tetragonal Co2FeNb (space group P4/mmm, no. 123); r²SCAN (remark: not the ground state; doubtful: it relaxed to a cell whose proportions differ from the given one's by over 8%); magnetic moment per atom 1.62 μB/atom
rhombohedral Li3Na2P2Rb (space group R-3m, no. 166); r²SCAN; elastic constant C33 52.74 GPa; elastic constant C44 21.12 GPa; ν (Hill average) 0.252; longitudinal acoustic velocity (polycrystalline average) 4.617 km s⁻¹; transverse sound velocity v_t of the polycrystalline aggregate 2.659 km s⁻¹; Θ_D (elastic) 307.6 K